DFT results

According to HSE06 with r2SCAN's spin-orbit shift, a vertical TiNBr/MoSeS heterostructure of monolayers has a calculated band gap E_g of MoSeS of 1.938 eV and a calculated band gap E_g of TiNBr of 1.597 eV.

At the HSE06 with r2SCAN's spin-orbit shift level, a vertical WSSe/PtTeS heterostructure of monolayers (remark: unreliable, as it has next to no gap) shows a calculated band gap E_g of PtTeS of 1.230 eV and a calculated band gap E_g of WSSe of 1.904 eV.

At the HSE06 with r2SCAN's spin-orbit shift level, a vertical MgAl2S4/PtTeSe heterostructure of monolayers shows a calculated band gap E_g of PtTeSe of 1.131 eV and a calculated band gap E_g of MgAl2S4 of 3.018 eV.

According to HSE06 with r2SCAN's spin-orbit shift, a vertical WS2/SbI3 heterostructure of monolayers has a calculated band gap E_g of SbI3 of 2.416 eV and a calculated band gap E_g of WS2 of 2.044 eV.

At the HSE06 with r2SCAN's spin-orbit shift level, MoSeTe on PtSTe shows a calculated band gap E_g of PtSTe of 1.230 eV and a calculated band gap E_g of MoSeTe of 1.592 eV.

According to HSE06 with r2SCAN's spin-orbit shift, a vertical WS2/Sb2Te3 heterostructure of monolayers has a calculated band gap E_g of Sb2Te3 of 0.718 eV and a calculated band gap E_g of WS2 of 2.044 eV.

At the HSE06 with r2SCAN's spin-orbit shift level, a vertical ZrSeS/MoSTe heterostructure of monolayers (remark: unreliable, as it has next to no gap) shows a calculated band gap E_g of MoSTe of 1.490 eV and a calculated band gap E_g of ZrSeS of 1.376 eV.

According to HSE06 with r2SCAN's spin-orbit shift, a vertical MoTeS/WSe2 heterostructure of monolayers has a calculated band gap E_g of WSe2 of 1.720 eV and a calculated band gap E_g of MoTeS of 1.490 eV.

At the HSE06 with r2SCAN's spin-orbit shift level, a vertical GeI2/HfNBr heterostructure of monolayers shows a calculated band gap E_g of HfNBr of 2.972 eV and a calculated band gap E_g of GeI2 of 2.665 eV.

At the HSE06 with r2SCAN's spin-orbit shift level, GeI2 on HfS3 shows a calculated band gap E_g of HfS3 of 1.937 eV and a calculated band gap E_g of GeI2 of 2.665 eV.

At the HSE06 with r2SCAN's spin-orbit shift level, a vertical SbI3/phosphorene heterostructure of monolayers shows a calculated band gap E_g of phosphorene of 1.554 eV and a calculated band gap E_g of SbI3 of 2.416 eV.

According to HSE06 with r2SCAN's spin-orbit shift, a vertical arsenene/SnSe heterostructure of monolayers has a calculated band gap E_g of SnSe of 1.510 eV and a calculated band gap E_g of arsenene of 2.117 eV.

According to HSE06 with r2SCAN's spin-orbit shift, a vertical PtTeS/TiNBr heterostructure of monolayers has a calculated band gap E_g of TiNBr of 1.597 eV and a calculated band gap E_g of PtTeS of 1.230 eV.

According to HSE06 with r2SCAN's spin-orbit shift, In2Se3-oct on GaSe has a calculated band gap E_g of GaSe of 2.983 eV and a calculated band gap E_g of In2Se3-oct of 1.504 eV.

According to HSE06 with r2SCAN's spin-orbit shift, InSe on WTeS has a calculated band gap E_g of WTeS of 1.649 eV and a calculated band gap E_g of InSe of 2.388 eV.

According to HSE06 with r2SCAN's spin-orbit shift, a vertical MoTeSe/CdPSe3 heterostructure of monolayers has a calculated band gap E_g of CdPSe3 of 2.368 eV and a calculated band gap E_g of MoTeSe of 1.592 eV.